Calculated properties

DFT-PBEsol run on ordered KI0.25Cl1.75 in P1, #1 finished: shear modulus (VRH average) = 4.76 GPa, VRH Young's modulus = 12.54 GPa, highest Γ-point phonon frequency of the simulation cell = 352.7 cm-1, KCl2–KI2 mixing energy (C2/m endmembers as reference) = 47.98 meV atom⁻¹, Poisson's ratio from the Hill-averaged bulk and shear moduli = 0.318, polycrystalline longitudinal sound velocity = 2.851 km s⁻¹
DFT-PBEsol run on Nb6Mo in C2/m, #12 (remark: without LO-TO splitting) finished: ω_max(Γ) = 224 cm-1
DFT-r2SCAN run on ordered Cd0.5Hg0.5S in Pmc21, #26 finished: D_calc = 6.087 g/cm3, average nearest-neighbor distance = 2.549 Å, unit-cell parameter a = 4.183 Å, b-axis length = 7.225 Å, unit-cell parameter c = 6.808 Å, mean interatomic distance between cadmium and its 4 nearest neighbouring atoms = 2.545 Å
DFT-PBEsol run on Ca3Zn2P4 in C2/m (remark: without LO-TO splitting) finished: ω_max(Γ) = 418 cm-1
optB88-vdW run on HfSn3O8 in P-4m2, -0.5% uniaxial strain along [001] finished: mean atomic volume = 14.2 Å³/atom
DFT-r2SCAN run on ordered Ge3Mo0.5W0.5Co2 in I4/mmm, #139 finished: D_calc = 10.14 g/cm3, average nearest-neighbor distance = 2.543 Å, unit-cell parameter a = 4.245 Å, unit-cell parameter c = 17.29 Å, average first-shell bond length around the Ge site = 2.525 Å
DFT-r2SCAN run on ordered Ge0.5Si2.5C in Pmm2, #25, +3.6% [100] uniaxial strain, lateral dimensions fixed finished: DOS within ~0.2 eV of EF = 0.041 states/eV per atom, strain energy per atom = 15.14 meV atom⁻¹, uniaxial stress (+ tensile, − compressive) = 8.702 GPa
r2SCAN+SOC run on MoMn2Al in Fm-3m, #225 (remark: doubtful) finished: calculated E_gap = 0.00 eV
AM05 run on Ti3Ag4 in I4/mmm finished: DOS within ~0.2 eV of EF = 0.598 states/eV per atom, spin polarization near EF = 7.49 %, highest spin moment of any atom = 0.472 μB
Tersoff (force field) run on ordered Ge0.125Si0.875 in P3m1, #156, (10-10) in-plane biaxial strain of -1.5% finished: mean atomic volume = 19.9 Å³/atom
DFT-PBEsol run on ordered Ba0.5Sr0.5Ag2GeSi in Amm2, #38, (001) in-plane biaxial strain of +1.5% finished: wavenumber of the lowest-lying optical phonon at the Brillouin zone centre (negative if imaginary) = 47.26 cm-1
DFT (LDA) run on ordered Hf0.25Zr0.75 in Pmm2, #25 (remark: doubtful) finished: average vF = 2.788 10⁵ m/s
DFT-PBEsol run on TaAuAg in P4/nmm, #129 finished: DOS within ~0.2 eV of EF = 0.417 states/eV per atom, unscreened plasma energy averaged over polarisation directions = 5.585 eV, in-plane Drude plasma frequency = 6.266 eV, intraband plasma energy for polarisation parallel to the c axis = 3.881 eV, bulk resistivity × MFP, directional mean = 12.47 10⁻¹⁶ Ω m², ab-plane ρ × λ = 9.772 10⁻¹⁶ Ω m²
r2SCAN+D3(BJ) run on PtTe in R-3m finished: DOS within ~0.2 eV of EF = 0.442 states/eV per atom, average vF = 8.294 10⁵ m/s
optB88-vdW run on ordered ZrRhAs0.5P0.5 in P-4m2, #115 finished: elastic-constant Debye temperature TD = 344.7 K
HSE06+BSE run on rock-salt strontium monoxide, (110) in-plane biaxial strain of -1.2% finished: index of refraction at 589 nm (excitons included) = 2.080 [measured: unstrained SrO (Fm-3m): refractive index 1.87 (average index)]
MS-B86bl run on Ge2BiSbSe5 in Cm (remark: doubtful: the gap is so narrow that the bands may be crossed or inverted) finished: calculated minimum direct band gap = 0.293 eV
r2SCAN50 run on CaPb2BrCl5 in Cm (remark: doubtful: it includes the strain energy of another functional's geometry) finished: CaPb2Br6–CaPb2Cl6 mixing energy (C2/m endmembers as reference) = 2.495 meV atom⁻¹
SCAN run on Ti2NbAl5 in Pmmm, #47 finished: ΔEf = -0.44 eV per atom
r2SCAN-L run on zinc-blende beryllium selenide in F-43m, #216, (001) in-plane biaxial strain of -1.5% finished: strain energy per atom = 3.619 meV atom⁻¹, mean in-plane normal stress in the tension-positive convention = -2.255 GPa
SevenNet-l3i5 (machine-learned potential) run on Sc2CS in R-3m, #166 finished: ΔEf = -1.33 eV per atom
DFT-r2SCAN run on RbBe2F5 in C2, #5 finished: unit-cell parameter a = 8.185 Å, b-axis length = 4.475 Å, unit-cell parameter c = 6.155 Å, D_calc = 2.934 g/cm3, average nearest-neighbor distance = 1.684 Å, interaxial angle β in the conventional cell = 94.74 deg
DFT (LDA) run on PbLa2SnO6 in R3, #146 finished: elastic-constant Debye temperature TD = 297.0 K
DFT (LDA) run on ordered SrBr0.5Cl1.5 in P-4m2, #115 (remark: doubtful) finished: me* = 0.65 m_0
DFT-r2SCAN run on MgZr3N in Pm-3m, #221 finished: mean atomic volume = 18.5 Å³/atom
DFT-HSE06 run on AuCuHgSnS4 in I-4 finished: mean atomic volume = 22.8 Å³/atom
r2SCAN+SOC run on CaPdCuP2 in I-4m2 finished: calculated E_gap = 0.00 eV
DFT-HSE06 run on Pt3GeSi2 in C222, #21 (remark: doubtful) finished: elastic-constant Debye temperature TD = 169.2 K
DFT (LDA) run on PbWF6 in Fm-3m, #225 finished: wavenumber of the lowest-lying optical phonon at the Brillouin zone centre (negative if imaginary) = -48.50 cm-1
BEEF-vdW run on SnPbSeTe in P63mc, on the lattice of SnCdSeTe (remark: doubtful: so small a gap may close between the k-points) finished: calculated E_gap = 0.02 eV
DFT (LDA) run on In2AlBN4 in Amm2, #38 finished: mean atomic volume = 11.2 Å³/atom
SevenNet-l3i5 (machine-learned potential) run on SrAgLiSi2 in I-4m2 finished: B0 = 52 GPa